Calculated properties

Task: estimate the r2SCAN+rVV10 shifted to the HSE06 gap result for BaAu$_2$SiSeS$_3$ (space group P1, No. 1).
Answer: refractive index at 589 nm (at 33° from b) 2.67, refractive index at 589 nm (at 55° from c) 2.71 and refractive index at 589 nm (at 21° from a) 2.78

Q: What does r2SCAN shifted to the HSE06 gap give for NaCuRe2O8 (space group C2/m)?
A: The refractive index at 589 nm (at 12° from c) is 1.95, the refractive index at 589 nm (at 15° from a) is 2.56 and the refractive index at 589 nm (along b) is 2.92.

Q: What does r2SCAN+rVV10 shifted to the HSE06 gap give for C$_{14}$H$_{12}$N$_2$O$_6$Zn (space group C2/c, No. 15)?
A: The refractive index at 589 nm (at 40° from c) is 1.89, the refractive index at 589 nm (at 39° from a) is 2.05 and the refractive index at 589 nm (along b) is 2.06.

Q: What does r2SCAN+rVV10 shifted to the HSE06 gap give for Ba2Ag2AsP (space group P-6m2)?
A: The refractive index at 589 nm (across c) is 4.52 and the refractive index at 589 nm (along c) is 3.54.